{"formula": "Zr4TiZn", "sg": "P4/mmm, #123", "case": "(110)-oriented surface, 4.4 Å film", "xc": "MACE-MPA-0 (machine-learned potential)", "surface energy [J/m²]": 1.34}
{"formula": "Co2AuCu3Sn6", "sg": "P312, #149", "case": "(11-20)-oriented surface, 3.5 Å film", "xc": "r2SCAN", "surface energy [J/m²]": 0.92}
{"formula": "orthorhombic perovskite NaCoF3", "case": "(100)-oriented surface, 11.2 Å film", "xc": "MACE-MPA-0 (machine-learned potential)", "remark": "not the ground state", "surface energy [J/m²]": 0.54}
{"formula": "La3IrNi2Zn3", "sg": "P-62m, #189", "case": "(10-10)-oriented surface, 12.3 Å film", "xc": "SevenNet-0 (machine-learned potential)", "surface energy [J/m²]": 0.80}
{"formula": "BaAu2SnS4", "sg": "I222, #23", "case": "(010)-oriented surface, 7.7 Å film", "xc": "r2SCAN+SOC", "remark": "doubtful: it includes the strain energy of another functional's geometry", "surface energy [J/m²]": 0.14}
{"formula": "BaPd2P4", "sg": "I4/mmm, #139", "case": "(100)-oriented surface, 13.6 Å film", "xc": "PBEsol", "surface energy [J/m²]": 0.66}
{"formula": "TaRhNiZn", "sg": "I-4m2, #119", "case": "(100)-oriented surface, 5.8 Å film", "xc": "HISS", "remark": "doubtful: it includes the strain energy of another functional's geometry", "surface energy [J/m²]": 2.57}
{"formula": "Cs2CdAsH", "sg": "P2_1/m, #11", "case": "(100)-oriented surface, 14.5 Å film", "xc": "optB88-vdW", "remark": "doubtful: it includes the strain energy of another functional's geometry", "surface energy [J/m²]": 0.23}
{"formula": "rock-salt SrS", "case": "(110)-oriented surface, 6.3 Å film", "xc": "PBEsol", "surface energy [J/m²]": 0.96}
{"formula": "MgSiPAs", "sg": "Cc, #9", "case": "(010)-oriented surface, 16.5 Å film", "xc": "LDA", "remark": "doubtful: it includes the strain energy of another functional's geometry", "surface energy [J/m²]": 0.89}
{"formula": "FeCo4Pt", "sg": "P6/mmm, #191", "case": "(10-10)-oriented surface, 6.9 Å film", "xc": "PBEsol", "surface energy [J/m²]": 2.57}
{"formula": "Pd4Te", "sg": "P-421c", "case": "(110) surface, 3.8 Å film", "xc": "HSE06", "remark": "doubtful: it includes the strain energy of another functional's geometry", "surface energy [J/m²]": 1.16}
{"formula": "V2WB6", "sg": "P6/mmm, #191", "case": "(10-10)-oriented surface, 18.1 Å film", "xc": "LDA", "remark": "doubtful: it includes the strain energy of another functional's geometry", "surface energy [J/m²]": 3.23}
{"formula": "TaRu3Si2", "sg": "P4/mmm, #123", "case": "(110)-oriented surface, 8.2 Å film", "xc": "PET-OMat-S (machine-learned potential)", "surface energy [J/m²]": 2.05}
{"formula": "WIr5Al4", "sg": "P4/mmm, #123", "case": "(110)-oriented surface, 4.1 Å film", "xc": "PET-OMat-S (machine-learned potential)", "surface energy [J/m²]": 2.29}
{"formula": "FeCoNi3", "sg": "Cmcm, #63", "case": "(110)-oriented surface, 13.8 Å film", "xc": "SevenNet-l3i5 (machine-learned potential)", "surface energy [J/m²]": 2.53}
{"formula": "D022-TiNi3", "case": "(100)-oriented surface, 5.3 Å film", "xc": "TM", "remark": "doubtful: it includes the strain energy of another functional's geometry", "surface energy [J/m²]": 3.03}
{"formula": "Mg3La4Y", "sg": "P4/mmm", "case": "(110) surface, 5.4 Å film", "xc": "PBEsol", "surface energy [J/m²]": 0.85}
{"formula": "Sc2S2Se", "sg": "Immm, #71", "case": "(100)-oriented surface, 3.7 Å film", "xc": "GAM", "remark": "doubtful: it includes the strain energy of another functional's geometry", "surface energy [J/m²]": 0.53}
{"formula": "BaRh2GaAs", "sg": "I4mm", "case": "(100) surface, 6.3 Å film", "xc": "HISS", "remark": "doubtful: it includes the strain energy of another functional's geometry", "surface energy [J/m²]": 1.20}
{"formula": "HgSn3SbAs", "sg": "P2_1/m, #11", "case": "(001)-oriented surface, 8.9 Å film", "xc": "PBEsol", "surface energy [J/m²]": 0.41}
{"formula": "La3BiSe2", "sg": "P-3m1", "case": "(10-10) surface, 3.8 Å film", "xc": "LDA", "remark": "doubtful: it includes the strain energy of another functional's geometry", "surface energy [J/m²]": 1.06}
{"formula": "HfNiSi", "sg": "R-3m", "case": "(10-11) surface, 10.5 Å film", "xc": "PBEsol", "surface energy [J/m²]": 2.13}
{"formula": "Ba2ScO4", "sg": "I4/mmm, #139", "case": "(100)-oriented surface, 6.2 Å film", "xc": "r2SCAN", "surface energy [J/m²]": 0.89}